Computed values

amorphous TiO2 with 4.1 OH/nm², reaction [C6H5N]H* + Ru(EtCp)2 → [C6H5N]Ru(EtCp)* + EtCpH (Ru(EtCp)2 = bis(ethylcyclopentadienyl)ruthenium) at a full inhibitor layer of aniline (bound by aniline + OH* → C6H6N* + H2O; 2.7 per nm²), supercell area 1.46 nm², p_gas = 10 Pa; transition-state theory on r²SCAN+rVV10 (remark: not checked against measurements; an unconfirmed saddle; one patch of a glass that a learned potential made; the separated products may be too high; with estimated vibrations); common logarithm of the net per-site reaction rate in s⁻¹ at 150 °C, competition from other reactions ignored: -18.4; common logarithm of the net per-site reaction rate in s⁻¹ at 250 °C, competition from other reactions ignored: -15.2; common logarithm of the net per-site reaction rate in s⁻¹ at 350 °C, competition from other reactions ignored: -13.0
bare Mo(110), reaction Ru(EtCp)2 → C14H17Ru* + H* (by C-H scission; Ru(EtCp)2 = bis(ethylcyclopentadienyl)ruthenium) at a full inhibitor layer of butylphosphonic acid (bound by BuPO3H2 → PC4H10O3* + ½ H2; 5.9 per nm²), 1.54 nm² cell, gas at 10 Pa; transition-state theory on r²SCAN+rVV10 (remark: not checked against measurements; a surface atom is drawn up, over an unknown barrier; an inhibitor lifts off the surface, over an unknown barrier; from a constrained structure, not a true saddle; includes a rearrangement of the surface; its electronic state is in doubt; the final products' energy is unknown; the inhibitors move aside, over an unknown barrier; with estimated vibrations); common logarithm of the net per-site reaction rate in s⁻¹ at 150 °C, competition from other reactions ignored: -104.6; common logarithm of the net per-site reaction rate in s⁻¹ at 250 °C, competition from other reactions ignored: -84.9; common logarithm of the net per-site reaction rate in s⁻¹ at 350 °C, competition from other reactions ignored: -71.5
bare TiN(100), reaction Ru(PhEt)(Et-chd) → Ru(PhEt)* + Et-chd* (Ru(PhEt)(Et-chd) = (1-ethyl-1,4-cyclohexadiene)(ethylbenzene)ruthenium) at a full inhibitor layer of butanethiol (bound by BuSH → C4H9S* + ½ H2; 5.6 per nm²), less one molecule per cell,, 1.78 nm² cell, gas at 10 Pa; transition-state theory on rev-vdW-DF2//r²SCAN+rVV10 (remark: not checked against measurements; a structure isn't fully relaxed; from a constrained structure, not a true saddle; the final products' energy is unknown; the reference layer relaxed to a lower form; with estimated vibrations); common logarithm of the net per-site reaction rate in s⁻¹ at 150 °C, competition from other reactions ignored: -54.2; common logarithm of the net per-site reaction rate in s⁻¹ at 250 °C, competition from other reactions ignored: -44.1; common logarithm of the net per-site reaction rate in s⁻¹ at 350 °C, competition from other reactions ignored: -37.2
SiOCH model surface of methylated a-SiO2 (2.8 Si-CH3/nm², 1.4 OH/nm²), reaction [C8H17O3P]H* + RuO4 → [C8H17O3P]ORuO2(OH)* at a full inhibitor layer of octylphosphonic acid (bound by OctPO3H2 + OH* → PC8H18O3* + H2O; 0.7 per nm²), supercell area 1.45 nm², p_gas = 10 Pa; transition-state theory on r²SCAN+rVV10 (remark: not checked against measurements; one patch of a glass that a learned potential made; the slab may have a lower form; with estimated vibrations); common logarithm of the net per-site reaction rate in s⁻¹ at 150 °C, competition from other reactions ignored: -5.4; common logarithm of the net per-site reaction rate in s⁻¹ at 250 °C, competition from other reactions ignored: -4.3; common logarithm of the net per-site reaction rate in s⁻¹ at 350 °C, competition from other reactions ignored: -3.4
β-Si3N4(0001) with 6.0 OH and 6.0 NH per nm², reaction C4H12NSi* + H2O → C4H13NOSi + H* at a full inhibitor layer of bis(dimethylamino)dimethylsilane (bound by SiMe2(NMe2)2 + H* → SiC4H12N* + C2H7N; 2.0 per nm²), 1.50 nm² cell, gas at 10 Pa; transition-state theory on HSE06-D3(BJ)//r²SCAN+rVV10 (remark: r2SCAN+rVV10 missed its lab check on layers' densities and losses; the slab has a lower form); common logarithm of the net per-site reaction rate in s⁻¹ at 150 °C, competition from other reactions ignored: -14.9; common logarithm of the net per-site reaction rate in s⁻¹ at 250 °C, competition from other reactions ignored: -12.2; common logarithm of the net per-site reaction rate in s⁻¹ at 350 °C, competition from other reactions ignored: -10.3; common logarithm of the net per-site reaction rate in s⁻¹ at 450 °C, competition from other reactions ignored: -9.0
amorphous HfO2 with 6.7 OH per nm², reaction O-[C3H9Si]* + Hf(NMe2)4 → O-Hf(NMe2)3* + [C3H9Si]NMe2 (Hf(NMe2)4 = tetrakis(dimethylamido)hafnium) at a full inhibitor layer of methoxytrimethylsilane (bound by SiMe3(OMe) + H* → SiC3H9* + CH4O; 2.5 per nm²), less one molecule per cell,, 1.19 nm² cell, gas at 10 Pa; transition-state theory on HSE06-D3(BJ)//r²SCAN+rVV10 (remark: not checked against measurements; one patch of a glass that a learned potential made; with estimated vibrations); common logarithm of the net per-site reaction rate in s⁻¹ at 150 °C, competition from other reactions ignored: -14.4; common logarithm of the net per-site reaction rate in s⁻¹ at 250 °C, competition from other reactions ignored: -13.2; common logarithm of the net per-site reaction rate in s⁻¹ at 350 °C, competition from other reactions ignored: -12.3
Cu2O(100) with 5.6 bridging OH per nm² (a model of copper's native oxide), reaction OH* + EtOH → OEt* + H2O (EtOH = ethanol), 1.43 nm² cell, gas at 10 Pa; transition-state theory on HSE06-D3(BJ)//r²SCAN+rVV10 (remark: r2SCAN+rVV10 missed its lab check on sticking probabilities; a lower path may exist); common logarithm of the net per-site reaction rate in s⁻¹ at 150 °C, competition from other reactions ignored: -2.8; common logarithm of the net per-site reaction rate in s⁻¹ at 250 °C, competition from other reactions ignored: -2.3; common logarithm of the net per-site reaction rate in s⁻¹ at 350 °C, competition from other reactions ignored: -1.9; common logarithm of the net per-site reaction rate in s⁻¹ at 450 °C, competition from other reactions ignored: -1.7
hydroxylated (-111) surface of monoclinic ZrO2, with 4.5 bridging OH groups per nm², reaction O-[C5H13O2Si]* + Ru(EtCp)2 → O-Ru(EtCp)* + [C5H13O2Si]EtCp* (Ru(EtCp)2 = bis(ethylcyclopentadienyl)ruthenium) at a full inhibitor layer of trimethoxy(propyl)silane (bound by Si(nPr)(OMe)3 + H* → SiC5H13O2* + CH4O; 2.3 per nm²), less one molecule per cell,, supercell area 1.33 nm², p_gas = 10 Pa; transition-state theory on rev-vdW-DF2//r²SCAN+rVV10 (remark: not checked against measurements; the product can fall back, so it assumes a further step that takes 1 s; with estimated vibrations); common logarithm of the net per-site reaction rate in s⁻¹ at 150 °C, competition from other reactions ignored: -46.6; common logarithm of the net per-site reaction rate in s⁻¹ at 250 °C, competition from other reactions ignored: -40.6; common logarithm of the net per-site reaction rate in s⁻¹ at 350 °C, competition from other reactions ignored: -36.5
bare Cu(111) slab, reaction Zr(NMe2)4 → Zr(NMe2)3* + NMe2* (Zr(NMe2)4 = tetrakis(dimethylamido)zirconium) at a full inhibitor layer of acetic acid (bound by AcOH → C2H3O2* + ½ H2; 6.7 per nm²), less one molecule per cell,, supercell area 1.48 nm², p_gas = 10 Pa; transition-state theory on optB88-vdW//r²SCAN+rVV10 (remark: not checked against measurements; a higher saddle may lie on the way; the inhibitors move aside, over an unknown barrier; the product can fall back, so it assumes a further step that takes 1 s; the top may be a constrained point on the way into the layer; with estimated vibrations); common logarithm of the net per-site reaction rate in s⁻¹ at 150 °C, competition from other reactions ignored: -2.4; common logarithm of the net per-site reaction rate in s⁻¹ at 250 °C, competition from other reactions ignored: -5.3; common logarithm of the net per-site reaction rate in s⁻¹ at 350 °C, competition from other reactions ignored: -7.2
amorphous Ta2O5 with 4.7 OH/nm², reaction [C2H3O2]H* + Ru(EtCp)2 → [C2H3O2]Ru(EtCp)* + EtCpH (Ru(EtCp)2 = bis(ethylcyclopentadienyl)ruthenium) at a full inhibitor layer of acetic acid (bound by AcOH + OH* → C2H3O2* + H2O; 3.9 per nm²), less one molecule per cell,, supercell area 1.27 nm², p_gas = 10 Pa; transition-state theory on rev-vdW-DF2//r²SCAN+rVV10 (remark: not checked against measurements; from a constrained structure, not a true saddle; one patch of a glass that a learned potential made; the slab has a lower form; with estimated vibrations); common logarithm of the net per-site reaction rate in s⁻¹ at 150 °C, competition from other reactions ignored: -14.7; common logarithm of the net per-site reaction rate in s⁻¹ at 250 °C, competition from other reactions ignored: -12.2; common logarithm of the net per-site reaction rate in s⁻¹ at 350 °C, competition from other reactions ignored: -10.6
bare W(110), reaction [C4H12NSi]* + MoCp2H2 → H* + [C4H12NSi]MoH(C5H5)2* (MoCp2H2 = bis(cyclopentadienyl)dihydridomolybdenum) at a full inhibitor layer of bis(dimethylamino)dimethylsilane (bound by SiMe2(NMe2)2 → SiC4H12N* + C2H6N*; 1.3 per nm²), 1.48 nm² cell, gas at 10 Pa; transition-state theory on optB88-vdW//r²SCAN+rVV10 (remark: not checked against measurements; from a constrained structure, not a true saddle; other bonds change too; with estimated vibrations); common logarithm of the net per-site reaction rate in s⁻¹ at 150 °C, competition from other reactions ignored: -26.7; common logarithm of the net per-site reaction rate in s⁻¹ at 250 °C, competition from other reactions ignored: -21.8; common logarithm of the net per-site reaction rate in s⁻¹ at 350 °C, competition from other reactions ignored: -18.4
bare Ru(0001) slab, reaction HfCl4 → HfCl3* + Cl* at a full inhibitor layer of butylamine (bound by BuNH2 → C4H10N* + ½ H2; 2.5 per nm²), supercell area 1.57 nm², p_gas = 10 Pa; transition-state theory on r²SCAN+rVV10 (remark: not checked against measurements; the inhibitors move aside, over an unknown barrier; with estimated vibrations); common logarithm of the net per-site reaction rate in s⁻¹ at 150 °C, competition from other reactions ignored: 4.2; common logarithm of the net per-site reaction rate in s⁻¹ at 250 °C, competition from other reactions ignored: 4.1; common logarithm of the net per-site reaction rate in s⁻¹ at 350 °C, competition from other reactions ignored: 4.1
amorphous Al2O3 with 7.2 OH/nm², reaction MoCl5 → MoCl4* + Cl* at a full inhibitor layer of pivalic acid (bound by tBuCOOH + OH* → C5H9O2* + H2O; 3.6 per nm²), less one molecule per cell,, supercell area 1.11 nm², p_gas = 10 Pa; transition-state theory on rev-vdW-DF2//r²SCAN+rVV10 (remark: not checked against measurements; a surface atom is drawn up, over an unknown barrier; from a constrained structure, not a true saddle; in the adsorbed product the ligand only bridges to the surface; one patch of a glass that a learned potential made; other bonds change too; the constraint may raise the top; the slab has a lower form; with estimated vibrations); common logarithm of the net per-site reaction rate in s⁻¹ at 250 °C, competition from other reactions ignored: -4.2; common logarithm of the net per-site reaction rate in s⁻¹ at 400 °C, competition from other reactions ignored: -3.8; common logarithm of the net per-site reaction rate in s⁻¹ at 550 °C, competition from other reactions ignored: -3.8
Co native oxide surface model: wurtzite CoO(0001), 5.7 OH/nm², all bridging, reaction O-H* + Hf(OiPr)4 → O-Hf(OiPr)3* + iPrOH (Hf(OiPr)4 = tetraisopropoxohafnium), supercell area 1.40 nm², p_gas = 10 Pa; transition-state theory on r²SCAN+rVV10 (remark: this method missed its lab check on sticking probabilities; includes a rearrangement of the surface); common logarithm of the net per-site reaction rate in s⁻¹ at 150 °C, competition from other reactions ignored: 4.1; common logarithm of the net per-site reaction rate in s⁻¹ at 250 °C, competition from other reactions ignored: 4.1; common logarithm of the net per-site reaction rate in s⁻¹ at 350 °C, competition from other reactions ignored: 4.0; common logarithm of the net per-site reaction rate in s⁻¹ at 450 °C, competition from other reactions ignored: 4.0
amorphous InGaZnO4 with 6.9 OH/nm², reaction O-H* + MoO2Cl2 → O-MoOCl2(OH)*, supercell area 1.16 nm², p_gas = 10 Pa; transition-state theory on ωB97M-V//r²SCAN+rVV10 (remark: r2SCAN+rVV10 missed its lab check on sticking probabilities; a lower path may exist; one patch of a glass that a learned potential made; the adsorbed molecule has a nearly broken bond; the product can fall back, so it assumes a further step that takes 1 s; the slab has a lower form; with estimated vibrations); common logarithm of the net per-site reaction rate in s⁻¹ at 150 °C, competition from other reactions ignored: -3.3; common logarithm of the net per-site reaction rate in s⁻¹ at 250 °C, competition from other reactions ignored: -2.2; common logarithm of the net per-site reaction rate in s⁻¹ at 350 °C, competition from other reactions ignored: -1.6; common logarithm of the net per-site reaction rate in s⁻¹ at 450 °C, competition from other reactions ignored: -2.5